Computed values

beta-germanium(IV) selenide
functional: HSE06
theoretical band gap: 2.4 eV
measured: band gap 2.5 eV (crystalline)

Sr$_4$Zr$_3$TiO$_{12}$ (P-1)
functional: DD-r2SCANH with spin-orbit coupling
theoretical band gap: 5.1 eV

Y3Ga5O12 (Ia-3d)
functional: r2SCAN0
theoretical band gap: 6.7 eV
measured: band gap 6.6 eV (garnet, 298 K)

Zn$_2$TeS (I-42d)
functional: G0W0 with spin-orbit coupling
theoretical band gap: 2.7 eV
measured: ZnS0.5Te0.5 (alloy): band gap 2.36 eV

LN-type zinc tin trioxide
functional: DD-r2SCANH with spin-orbit coupling
theoretical band gap: 4.1 eV
measured: band gap 3.4 eV

gadolinium titanium tantalate (P312)
functional: HSE06
theoretical band gap: 5.2 eV

Y$_4$TeS$_5$ (C2/m)
functional: HSE06
theoretical band gap: 1.1 eV

Mg$_3$CdSe$_4$ (P-43m)
functional: DD-RSH-CAM with spin-orbit coupling
theoretical band gap: 3.7 eV